First-principles data

Crystal, System, Theory, Remark, Result
the reaction H2* + O* → OH* + H* on W(110), -, rev-vdW-DF2, not checked against measurements, reaction energy with each species adsorbed separately 0.26 eV
dissociation of adsorbed TaI₃ into TaI₂* and I* on Al-terminated Al₃Ta(110), -, optB88-vdW//rev-vdW-DF2, this method puts whole depositions too far uphill, reaction energy with each species adsorbed separately -0.04 eV
OH-terminated amorphous SiO₂ (4.1 OH nm⁻²), "reaction Ru(cymene)(chd) → Ru(cymene)* + chd (with further changes of bonds; Ru(cymene)(chd) = (1,3-cyclohexadiene)(p-cymene)ruthenium), supercell area of 1.45 nm²", r2SCAN+rVV10, not checked against measurements; one patch of a glass that a learned potential made; the slab has a lower form, "reaction energy from the separated reactants to the separated products, with the surface annealed 0.88 eV"
"hydroxylated monoclinic HfO2(001), with 7.6 bridging OH per nm²", "reaction O-H* + WF6 → O-WF5* + HF (first ligand exchange), simulation cell of area 1.06 nm²", RPBE//r2SCAN+rVV10, not checked against measurements; other bonds change too, "overall reaction energy ΔE (isolated reactants → isolated products) -0.16 eV; net energy change for adsorption plus surface reaction, starting from separated reactants and excluding product desorption 0.94 eV"